Simulation summary

Calculations on 1,4-di-tert-butyl-1,4-diazabutadiene adsorbed on α-cristobalite SiO2(101) with 4.9 single silanols per nm² (coverage 0.61 per nm², intact) with ωB97M-V//r²SCAN+rVV10 (remark: the same calculation in r2SCAN+rVV10 missed its lab check) yield an adsorption energy, negative when adsorption is favourable of -1.10 eV.

Calculations on interstitial oxygen at an asymmetric 77° grain boundary in hexagonal close-packed ruthenium, boundary planes (9 -5 -4 -3)/(-3 8 -5 -7) (site ranked 110 of 116 from the most stable by a learned potential, 1.09 solute atoms per nm²) with PBEsol + Landauer transport (remark: the same calculation in r2SCAN missed its lab check on pure metals' clean boundaries) yield a segregation-induced change in GB specific resistance of 0.034 fΩ m², a specific resistance (resistance × area) of 0.740 fΩ m², an average electron reflection coefficient, incident from the (9 -5 -4 -3) grain of 52.2 %, an average electron reflection coefficient, incident from the (-3 8 -5 -7) grain of 55.7 % and a Landauer–Büttiker conductance per unit area of 0.7293 ×10¹⁵ S/m².

With r²SCAN + Boltzmann transport with a constant mean free path, we obtain for Ca2Ag7 (space group Cmcm) (r2SCAN structure, axes b < a < c) (remark: this method missed its lab check) a low-field ordinary Hall constant at 295 K for a field applied along the a direction (positive if hole-like) of 4.68 ×10⁻¹⁰ m³/C, a normal Hall coefficient at 295 K (low field along b, negative for n-type conduction) of 2.12 ×10⁻¹⁰ m³/C, an ordinary part of the weak-field Hall coefficient at 295 K for H//c (R_H < 0 if electron-like) of 4.50 ×10⁻¹⁰ m³/C and an ordinary Hall coefficient R_0 in the weak-field limit at 295 K, averaged over directions (negative for electron-like carriers) of 3.77 ×10⁻¹⁰ m³/C.

With HSE06 on r²SCAN geometries, we obtain for Ge-site Sb at a perfect (undissociated) screw dislocation in germanium (space group Fd-3m) (Burgers vector 1/2⟨110⟩, line along ⟨110⟩, core structure: glide set, reconstructed with a double period, one defect per 16.1 Å of line) (remark: the same calculation in r2SCAN missed its lab check in Si; an electronic state is unsure) a dislocation binding energy for a Fermi level 0.17 eV above the valence band maximum, positive if attractive of 0.23 eV and a dislocation binding energy for a Fermi level 0.42 eV above the valence band maximum, positive if attractive of 0.23 eV.

Calculations on the He–vacancy complex in iridium (space group Fm-3m) with r²SCAN+rVV10 on rescaled r²SCAN geometries (remark: not checked against measurements) yield a log10 of the vacancy concentration per host atom required to trap 50% of the He at 100 °C of -68.8, a log10 of the vacancy concentration per host atom required to trap 50% of the He at 400 °C of -37.6 and a log10 of the vacancy concentration per host atom required to trap 50% of the He at 800 °C of -23.1.

With r²SCAN, we obtain for Hf0.5Zr0.5O2:Ge (Pca2₁, Ge on 6.25% of cation sites) ((111) film at -2% biaxial strain, one quasi-random Hf15Zr15Ge2O64 cell, uniform polarization reversal with the polar and spacer layers swapping roles) (remark: the same calculation in r2SCAN+rVV10 missed its lab check; real films switch at far lower fields) an intrinsic coercive field from the maximum slope of the switching path, forward of 9.1 MV/cm and an ideal coercive field from the steepest point of the switching energy profile, backward of 6.6 MV/cm.

Calculations on a Zn atom (bonded to 4 O; 3.60 Å from the defect) (the lower in coupling of 2 such) at an O vacancy (charge +2; the missing O was bonded to 2 In and 1 Zn; nearest metals In at 2.2 Å, In at 2.5 Å, Zn at 2.7 Å, Ga at 3.4 Å and Ga at 3.5 Å) in a-In–Ga–Zn–O with cation ratio In:Ga:Zn = 1:3:2 with HSE06 on r²SCAN geometries (remark: such values missed their lab check; a learned potential made the glass; includes a lasting rearrangement of the glass) yield a ⁶⁷Zn quadrupolar coupling constant C_Q of 21.2 MHz.

Calculations on filled Re3B-type V3PN with HSE06 (remark: not checked against measurements; this method has a lower state, which isn't used) yield a spin-summed Fermi surface area of 21.6 Å⁻², a ⟨v_F⟩ of 4.28 ×10⁵ m/s and a Fermi-level DOS per atom of 0.371 states/(eV atom).

Calculations on a Ga atom (bonded to 4 O at 1.82 to 2.02 Å) in amorphous InGaZnO4 of low density (4.75 g/cm³) (defect-free, quenched sample 2) with LAK on r²SCAN geometries (remark: such values missed their lab check; a learned potential made the glass) yield a quadrupole interaction constant C_Q of the ⁷¹Ga nucleus of 28.0 MHz.

With ωB97M-V/SMD//B3LYP-D4, we obtain for the aqueous oxidation of the Si-As bond of Si(OH)3-AsH2 (a cluster model of arsenic-doped silicon) by H2O2 (3 further explicit waters, etchant at 1 mol/L, multistep oxidation) (remark: this method missed its lab check) an E_elec(RC) rel. to isolated reactants of -43.3 kJ/mol, an electronic energy of the first transition state (Si–O bond formation with hydrogen transfer) with respect to the isolated reactants of 16.3 kJ/mol, an electronic energy of INT1 (adduct) relative to the isolated reactants of 12.1 kJ/mol, a relative electronic energy of TS2 (H transfer, separated reactants as zero) of 12.4 kJ/mol, a relative electronic energy of the second intermediate (adduct, separated reactants set to zero) of -2.9 kJ/mol and an electronic energy of the third transition state relative to the separated reactants (As-O forms, Si-As breaks, O-O breaks and H transfer) of 37.6 kJ/mol.

With HSE06, we obtain for O on N's site in a stack of monoclinic ZrO2(010) between TiN(001) electrodes with 5.5 more O per nm² (4.3 Å inside the electrode from interface 1, at a site bonded to 6 Ti, 9.2×10¹³ per cm²) (remark: one site in one model; only its sign was checked against measurements) a ΔSBH for electrons (positive = increase in effective work function) of -0.02 eV.

Calculations on interstitial B (B(i)) in zincblende Si0.5Ge0.5 (space group F-43m) (an ordered alloy, in its lowest form at each charge) with HSE06 (remark: not checked against measurements) yield a ΔE_f (q = -1, E_F = E_VBM) at a hydrostatic volume change ΔV/V_0 = -1.5% of 15 meV, a ΔE_f (q = -1, E_F = E_VBM) at a hydrostatic volume change ΔV/V_0 = +1.5% of -20 meV, an E_f(ε) − E_f(0) for charge state q = -1 with E_F at the VBM, biaxial strain ε = -2% in the (001) plane, most favorable orientation of -170 meV, an E_f(ε) − E_f(0) for charge state q = -1 with E_F at the VBM, biaxial strain ε = +2% in the (001) plane, most favorable orientation of -350 meV, an E_form(ε = -1%) − E_form(ε = 0), uniaxial σ ∥ [110], q = -1, E_F = E_V, lowest-energy orientation of -143 meV and an E_form(ε = +1%) − E_form(ε = 0), uniaxial σ ∥ [110], q = -1, E_F = E_V, lowest-energy orientation of -191 meV.